Computed values

Within r²SCAN, Sr21La6O26 (space group Fm-3m) is found to have a spectral width of the hyperbolic region of 0.00 eV, a chroma of 19, a L* value of 28, a redness (a*) of 15, a b* of -12 and a solar absorptance of a flat surface of 74 %.
Lu3HfTe4 (lutetium hafnium telluride) (space group Pm-3m) was studied in r2SCAN+rVV10, where its spectral width of the hyperbolic region equals 0.00 eV, its chroma equals 34, its L* value equals 75, its redness (a*) equals 0.00, its b* equals 34 and its minimum plasma energy over polarizations equals 3.90 eV.
Within r²SCAN, LiIn2Ga4 (space group Fmmm) is found to have a spectral width of the hyperbolic region of 0.00 eV, a chroma of 2, a L* value of 88, a redness (a*) of 0.00, a b* of -2 and a minimum plasma energy over polarizations of 4.74 eV.
Sc6Sb2TeI6 (space group P-3m1) was studied in r²SCAN, where its spectral width of the hyperbolic region equals 0.68 eV, its chroma equals 14, its L* value equals 45, its redness (a*) equals 7, its b* equals -12 and its minimum plasma energy over polarizations equals 0.03 eV.
the Mg-Pt-Sn compound MgPtSn (space group P6_3mc) was studied in r²SCAN, where its spectral width of the hyperbolic region equals 0.00 eV, its chroma equals 3, its L* value equals 75, its redness (a*) equals 1, its b* equals 2 and its minimum plasma energy over polarizations equals 6.49 eV.
Co3RhSi8 (cobalt rhodium silicide) (space group Pm-3m) was studied in r²SCAN, where its spectral width of the hyperbolic region equals 0.00 eV, its chroma equals 5, its L* value equals 62, its redness (a*) equals 3, its b* equals -4 and its minimum plasma energy over polarizations equals 5.53 eV.
LiMg4HgSi (lithium magnesium mercury silicide) (space group P4/mmm) was studied in r²SCAN, where its spectral width of the hyperbolic region equals 0.00 eV, its chroma equals 8, its L* value equals 78, its redness (a*) equals 4, its b* equals -7 and its minimum plasma energy over polarizations equals 3.17 eV.
Within r2SCAN+rVV10, ZnIn22SnO32 (zinc indium tin oxide) (space group R3m) is found to have a spectral width of the hyperbolic region of 0.00 eV, a chroma of 37, a L* value of 46, a redness (a*) of 24, a b* of 27 and a solar absorptance of a flat surface of 73 %.
Pt2ZnGa2Ge (platinum zinc gallium germanide) (space group Pnma) was studied in r²SCAN, where its spectral width of the hyperbolic region equals 0.00 eV, its chroma equals 27, its L* value equals 87, its redness (a*) equals 0.00, its b* equals 27 and its minimum plasma energy over polarizations equals 6.68 eV.
Within r²SCAN, the Pd-Cu-Zn-Al compound Pd2CuZn2Al (space group P2_12_12_1) is found to have a spectral width of the hyperbolic region of 0.00 eV, a chroma of 8, a L* value of 81, a redness (a*) of 2, a b* of 8 and a minimum plasma energy over polarizations of 3.86 eV.
NaLi2Zr3Se4S2 (space group Fddd) was studied in r²SCAN, where its spectral width of the hyperbolic region equals 0.69 eV, its chroma equals 5, its L* value equals 51, its redness (a*) equals 2, its b* equals -5 and its minimum plasma energy over polarizations equals 1.73 eV.
Nb4N5 (niobium nitride) (space group I4/m) was studied in r²SCAN, where its spectral width of the hyperbolic region equals 0.70 eV, its chroma equals 20, its L* value equals 82, its redness (a*) equals -1, its b* equals 20 and its minimum plasma energy over polarizations equals 2.90 eV.
1T-S2Ta was studied in r²SCAN, where its spectral width of the hyperbolic region equals 0.31 eV, its chroma equals 23, its L* value equals 71, its redness (a*) equals -3, its b* equals 22 and its minimum plasma energy over polarizations equals 2.07 eV.
Zr9S2 (zirconium sulfide) (space group P2_1/c) was studied in r²SCAN, where its spectral width of the hyperbolic region equals 0.00 eV, its chroma equals 2, its L* value equals 80, its redness (a*) equals 1, its b* equals 2 and its minimum plasma energy over polarizations equals 1.59 eV.
Within r²SCAN, the Cs-Au-Cd compound CsAu2Cd2 (space group I4/mmm) is found to have a spectral width of the hyperbolic region of 0.00 eV, a chroma of 5, a L* value of 80, a redness (a*) of -5, a b* of 0.0 and a minimum plasma energy over polarizations of 4.56 eV.
Within r2SCAN+rVV10, Zr2AlSi (zirconium aluminum silicide) (space group Amm2) is found to have a spectral width of the hyperbolic region of 0.00 eV, a chroma of 1, a L* value of 74, a redness (a*) of -1, a b* of 1 and a minimum plasma energy over polarizations of 3.20 eV.
Within r2SCAN+rVV10, the Lu-Cu compound LuCu (space group Pnma) is found to have a spectral width of the hyperbolic region of 0.00 eV, a chroma of 8, a L* value of 79, a redness (a*) of 5, a b* of 6 and a minimum plasma energy over polarizations of 2.99 eV.
Li15Al2N2 (lithium aluminum nitride) (space group P3m1) was studied in r²SCAN, where its spectral width of the hyperbolic region equals 0.00 eV, its chroma equals 8, its L* value equals 98, its redness (a*) equals -4, its b* equals 7 and its minimum plasma energy over polarizations equals 0.15 eV.
the Na-Cd-In compound Na5Cd12In12 (space group P-6m2) was studied in r²SCAN, where its spectral width of the hyperbolic region equals 0.00 eV, its chroma equals 1, its L* value equals 89, its redness (a*) equals -1, its b* equals -1 and its minimum plasma energy over polarizations equals 4.98 eV.
Zr8N7 (zirconium nitride) (space group C2/m) was studied in r²SCAN, where its spectral width of the hyperbolic region equals 0.00 eV, its chroma equals 8, its L* value equals 87, its redness (a*) equals -1, its b* equals 8 and its minimum plasma energy over polarizations equals 3.45 eV.
Within r²SCAN, Ta2Zn3Al14Ge (tantalum zinc aluminum germanide) (space group P4/nmm) is found to have a spectral width of the hyperbolic region of 0.00 eV, a chroma of 2, a L* value of 88, a redness (a*) of 2, a b* of 1 and a minimum plasma energy over polarizations of 1.77 eV.
Within r²SCAN, CaTb3Sc4Te8 (calcium terbium scandium telluride) (space group R-3m) is found to have a spectral width of the hyperbolic region of 0.00 eV, a chroma of 33, a L* value of 43, a redness (a*) of 31, a b* of -13 and a minimum plasma energy over polarizations of 4.09 eV.
Within r²SCAN, Na3IrB (sodium iridium boride) (space group P4/nmm) is found to have a spectral width of the hyperbolic region of 0.00 eV, a chroma of 16, a L* value of 84, a redness (a*) of -3, a b* of 16 and a minimum plasma energy over polarizations of 2.80 eV.
the La-Tl compound La4Tl3 (space group I4/mmm) was studied in r²SCAN, where its spectral width of the hyperbolic region equals 0.00 eV, its chroma equals 5, its L* value equals 82, its redness (a*) equals 1, its b* equals 5 and its minimum plasma energy over polarizations equals 1.91 eV.